We ran DFT (LDA) on a P-for-B substitution in B6 Y1 [Pm-3m, No. 221] (substitution level 1/48) (remark: doubtful: it includes the strain energy of another functional's geometry) and found that its substitutional energy is 3.22 eV.